Calculations on In on the P site near the interface of Al2O3 on In-terminated InP(001) (4.7 Å into the InP from interface 2, the lower cation-terminated (001) face of InP against Al2O3, at a site bonded to 4 In) with r²SCAN (remark: one site in one model; includes a wider rearrangement of the stack; not converged with the cell's size; the same calculation in HSE06 missed its lab check) yield a +4/+3 CTL relative to the InP VBM of 0.03 eV and a +3/+2 CTL relative to the InP VBM of 0.19 eV.